monoclinic Ba<sub>3</sub>Pd<sub>2</sub>PtMn<sub>3</sub>Ga<sub>3</sub> (No. 8) by r2SCAN => Pd–neighbour distance averaged over the 6 closest atoms 2.644 Å, Pt–neighbour distance averaged over the 6 closest atoms 2.638 Å